First-principles data

compound; case; functional; remark; Gibbs energy of the fourth transition state relative to the separated reactants (Si-O breaks, 25 °C) [kJ/mol]; Gibbs energy of the product complex relative to the separated reactants (25 °C) [kJ/mol]
Si-O bond breaking by H2O in the water-solvated Si(OSiH3)(OH)2-OSiH3 cluster model of SiO2; 4 further explicit waters, in pure water, associative path; LC-ωPBE-D3(BJ)/SMD//B3LYP-D4; this method missed its lab check; 75.9; 31.3